r²SCAN gives Hg on Hf's site in monoclinic HfO2 (P21/c) (charge -2) (remark: such values missed their lab check, which had only other elements; the frozen core may make Hf's shifts 10 to 20% too large) an initial-state Hf 4f BE shift vs. pristine bulk (one atom, 3.3 Å from defect center) of -0.56 eV, an initial-state Hf 4f ΔBE referenced to the defect-free host (1 atom, distance to defect center 3.4 Å, algebraic minimum over 2 nonequivalent sites at that distance) of -0.51 eV, an initial-state ΔEB(Hf 4f) w.r.t. perfect crystal (one atom at r = 3.4 Å from defect center, higher-valued of 2 site types at this r) of -0.40 eV, an initial-state Hf 4f ΔBE referenced to the defect-free host (1 atom, distance to defect center 3.5 Å, algebraic minimum over 2 nonequivalent sites at that distance) of -0.55 eV, an initial-state ΔEB(Hf 4f) w.r.t. perfect crystal (avg. of 3 atoms at r = 3.5 Å from defect center, higher-valued of 2 site types at this r) of -0.43 eV and an initial-state Hf 4f BE shift vs. pristine bulk (one atom, 3.9 Å from defect center) of -0.57 eV.
r²SCAN predicts that the N–vacancy complex (N_O–V_O) in HfSiO4 (hafnium(IV) silicate) (I41/amd, tetragonal) (q = -1) (remark: such values missed their lab check, which had only other elements; the frozen core may make Hf's shifts 10 to 20% too large) has an initial-state Hf 4f BE shift vs. pristine bulk (one atom, 1.7 Å from defect center) of -0.64 eV and an initial-state Hf 4f BE shift vs. pristine bulk (one atom, 1.8 Å from defect center) of -1.06 eV.
r²SCAN gives a Zr monovacancy (V_Zr) in HfZrO4 (hafnium zirconate) (Pc, monoclinic) (defect with net charge -4 in the polar orthorhombic polymorph, (001) planes occupied alternately by hafnium and zirconium) (remark: such values missed their lab check, which had only other elements; the frozen core may make Hf's shifts 10 to 20% too large) an initial-state Hf 4f ΔBE referenced to the defect-free host (1 atom, distance to defect center 3.3 Å, algebraic minimum over 2 nonequivalent sites at that distance) of -0.73 eV, an initial-state ΔEB(Hf 4f) w.r.t. perfect crystal (one atom at r = 3.3 Å from defect center, higher-valued of 2 site types at this r) of -0.63 eV, an initial-state Hf 4f ΔBE referenced to the defect-free host (1 atom, distance to defect center 3.4 Å, algebraic minimum over 2 nonequivalent sites at that distance) of -0.84 eV and an initial-state ΔEB(Hf 4f) w.r.t. perfect crystal (one atom at r = 3.4 Å from defect center, higher-valued of 2 site types at this r) of -0.64 eV.